Simulation summary

A tin substitutional on titanium in a sheet of TiCl3 (12.5% Sn) was studied in RPBE, where its total spin magnetic moment of the cell equals 6 μ_B and its highest spin moment of any atom equals 0.753 μ_B. Within LDA, an arsenic substitutional on sulfur in spinel CdAl2S4 (12.5% As) (remark: doubtful) is found to have a total spin magnetic moment of the cell of 0.145 μ_B and a highest spin moment of any atom of 0.031 μ_B. A neutral missing germanium atom (site 2 of 2) in GeSi2N4 (Pm, no. 6) (42-atom cell) was studied in PBEsol (remark: doubtful: the moment doesn't fit the electron count, so bands are partly filled on this k-mesh), where its total spin magnetic moment of the cell equals 3.886 μ_B and its highest spin moment of any atom equals 0.645 μ_B. Within PBE, a selenium substitutional on iodine in CaH12O6I2 (P321, no. 150) (1 in 4) is found to have a total spin magnetic moment of the cell of 1 μ_B and a highest spin moment of any atom of 0.318 μ_B. Within PBEsol, neutral antisite aluminum on the phosphorus sublattice (next to 1 Ga and 3 In) in In4GaAlP6 (Pm, no. 6) (24-atom cell) (remark: doubtful) is found to have a total spin magnetic moment of the cell of 0.220 μ_B and a highest spin moment of any atom of 0.022 μ_B. Within PBE, a sulfur substitutional on chlorine (13-fold site) in ordered Ba0.5Ca0.5FCl (P4mm, no. 99) (25% S) is found to have a total spin magnetic moment of the cell of 1 μ_B and a highest spin moment of any atom of 0.374 μ_B. Within PBEsol, a neutral As vacancy in GaInAsSb (R3m) (28-atom cell) (remark: doubtful) is found to have a total spin magnetic moment of the cell of 0.074 μ_B and a highest spin moment of any atom of 0.011 μ_B. Within r2SCAN, a neutral missing hafnium atom in NiHfO3 (R-3, no. 148) (40-atom cell) is found to have a total spin magnetic moment of the cell of 12 μ_B and a highest spin moment of any atom of 1.680 μ_B. Within r2SCAN, a silicon substitutional on arsenic (site 3 of 3) in ordered InP0.5As0.5 (P3m1, no. 156) (8.33% Si) (remark: doubtful: the moment doesn't fit the electron count, so bands are partly filled on this k-mesh) is found to have a total spin magnetic moment of the cell of 0.556 μ_B and a highest spin moment of any atom of 0.089 μ_B. Within r²SCAN+D4, a neutral As vacancy (site 1 of 2) in Al3PAs2 (P3m1) (54-atom cell) (remark: doubtful) is found to have a total spin magnetic moment of the cell of 1 μ_B. A neutral missing germanium atom in Zn2GeO4 (I-42d, no. 122) (28-atom cell) was studied in PBE, where its total spin magnetic moment of the cell equals 4 μ_B and its highest spin moment of any atom equals 0.460 μ_B. Within PBEsol, a neutral missing oxygen atom (site 2 of 2) in WO3 (P4/mmm, no. 123) (under -1% of biaxial strain in the (001) plane, 32-atom cell) (remark: doubtful) is found to have a total spin magnetic moment of the cell of 0.319 μ_B and a highest spin moment of any atom of 0.060 μ_B. Within r2SCAN, a neutral missing aluminum atom (site 3 of 5) in GaAl5P6 (Cm, no. 8) (36-atom cell) is found to have a total spin magnetic moment of the cell of 3 μ_B and a highest spin moment of any atom of 0.297 μ_B. Within r2SCAN, Cd substituting for In in InGa2AlAs4 (P-4m2) (1 in 4) (remark: doubtful) is found to have a total spin magnetic moment of the cell of 0.307 μ_B and a highest spin moment of any atom of 0.033 μ_B. Within r²SCAN+rVV10, an iron substitutional on gallium in TlGaSSe (P-6m2, no. 187) (1 in 8) is found to have a total spin magnetic moment of the cell of 5 μ_B and a highest spin moment of any atom of 3.541 μ_B. Within r²SCAN+D3(BJ)-ATM, a neutral Mg-on-Sn antisite in MgSnN2 (R3m) (64-atom cell) is found to have a total spin magnetic moment of the cell of 2 μ_B and a highest spin moment of any atom of 0.639 μ_B. P substituting for O (next to 2 Zr) in Ba2HfZrO6 (P4/mmm) (1 in 18) was studied in r2SCAN, where its total spin magnetic moment of the cell equals 1 μ_B and its highest spin moment of any atom equals 0.335 μ_B. A lithium substitutional on zinc in ordered Mg0.5Zn0.5O (R-3m, no. 166) (1 in 8) was studied in MS2, where its total spin magnetic moment of the cell equals 0.997 μ_B and its highest spin moment of any atom equals 0.131 μ_B. Within r2SCAN, a sulfur substitutional on chlorine in PbFCl-type BaFCl (1 in 8) is found to have a total spin magnetic moment of the cell of 0.999 μ_B and a highest spin moment of any atom of 0.515 μ_B. Bi substituting for Se (site 2 of 7) in W4SSe7 (P3m1) (1 in 21) was studied in revTPSS (remark: doubtful: the moment doesn't fit the electron count, so bands are partly filled on this k-mesh), where its total spin magnetic moment of the cell equals 0.624 μ_B and its highest spin moment of any atom equals 0.110 μ_B. Within r2SCAN, a neutral Al vacancy in AlTaO4 (Pbcn) (48-atom cell) is found to have a total spin magnetic moment of the cell of 3 μ_B and a highest spin moment of any atom of 0.432 μ_B. Within LDA, Sb substituting for Si (site 2 of 4) in SnSi4C5 (R3m) (1 in 12) (remark: doubtful) is found to have a total spin magnetic moment of the cell of 0.312 μ_B and a highest spin moment of any atom of 0.080 μ_B. Within PBE, a neutral missing gallium atom in ordered InGa0.5Al0.5O3 (R3, no. 146) (40-atom cell) is found to have a total spin magnetic moment of the cell of 2.999 μ_B and a highest spin moment of any atom of 0.410 μ_B. A phosphorus substitutional on oxygen in calcite-type AlBO3 (4.17% P) was studied in r2SCAN, where its total spin magnetic moment of the cell equals 1 μ_B and its highest spin moment of any atom equals 0.389 μ_B. Neutral interstitial nitrogen in ordered Ge0.5Si2.5N4 (Pm, no. 6) (28-atom cell) was studied in PBE, where its total spin magnetic moment of the cell equals 1 μ_B and its highest spin moment of any atom equals 0.330 μ_B. A neutral missing nickel atom in NiPS3 (C2/m, no. 12) (30-atom cell) was studied in vdW-DF2, where its total spin magnetic moment of the cell equals 0.000 μ_B and its highest spin moment of any atom equals 1.142 μ_B. A chlorine substitutional on oxygen (4-fold site) in M'-type YTaO4 (1 in 16) was studied in PBE, where its total spin magnetic moment of the cell equals 1 μ_B. Fe substituting for Zn (site 3 of 5) in MgZn5O6 (Cm) (20% Fe) was studied in r2SCAN (remark: doubtful: the moment doesn't fit the electron count, so bands are partly filled on this k-mesh), where its total spin magnetic moment of the cell equals 4.154 μ_B and its highest spin moment of any atom equals 3.324 μ_B. Within LDA, a nitrogen substitutional on oxygen (next to 1 Ga and 3 Mg) in AlGaMgO4 (R3m, no. 160) (6.25% N) is found to have a total spin magnetic moment of the cell of 1 μ_B and a highest spin moment of any atom of 0.744 μ_B. A neutral missing arsenic atom in ordered GaAs0.75P0.25 (P-43m, no. 215) (32-atom cell) was studied in rSCAN (remark: doubtful: the moment doesn't fit the electron count, so bands are partly filled on this k-mesh), where its total spin magnetic moment of the cell equals 0.691 μ_B and its highest spin moment of any atom equals 0.043 μ_B. A neutral Mg interstitial in SrMg2Bi2 (P-3m1) (30-atom cell) was studied in r2SCAN (remark: doubtful), where its total spin magnetic moment of the cell equals 0.000 μ_B. Within r²SCAN+D3(BJ)-ATM, a phosphorus substitutional on selenium in a sheet of WSeTe (1 in 12) is found to have a total spin magnetic moment of the cell of 1 μ_B and a highest spin moment of any atom of 0.201 μ_B.